We ran DD-r²SCAN on an Au–In defect pair (Au_{Si}–In_{Si}) in diamond cubic Si [Fd-3m] (total spin moment of 1 μB in the +1 charge state and 2 μB in the 0 charge state) (remark: the spin is unsure) and found that its transition level above valence band (+1/0) is 0.19 eV and its transition level below conduction band (+1/0) is 0.95 eV.
We ran r²SCAN with HSE06 band edges + a polaron self-interaction correction on a substitutional Zn impurity at the Al site in wurtzite AlN (remark: the host's gap may be too narrow; this method missed its lab check) and found that its transition level above valence band (0/-1) is 1.29 eV and its transition level below conduction band (0/-1) is 4.31 eV. Experiment gives AlN (wurtzite, P63mc) a defect level above the valence band of 740 meV (film, for Zn, acceptor, photoluminescence).
We ran hybrid DFT (HSE06) on a substitutional Re impurity at the Mg site in MgO [Fm-3m] (remark: spin-orbit coupling matters here, and is left out; less sure for a partly filled d or f shell; the host's gap may be too narrow) and found that its transition level above valence band (+3/+2) is 1.11 eV, its transition level below conduction band (+3/+2) is 5.43 eV, its transition level above valence band (+2/+1) is 3.61 eV, its transition level below conduction band (+2/+1) is 2.93 eV, its transition level above valence band (+1/0) is 4.60 eV and its transition level below conduction band (+1/0) is 1.94 eV.
When a substitutional vanadium impurity at the Si site in sinoite (Si2ON2) is calculated with DD-RSH-CAM (remark: less sure for a partly filled d or f shell; the carriers may be the host's own; a charge may not be stable; the host's gap may be too wide; this method missed its lab check), the transition level above valence band (-1/-2) is 7.24 eV and the transition level below conduction band (-1/-2) is 0.86 eV.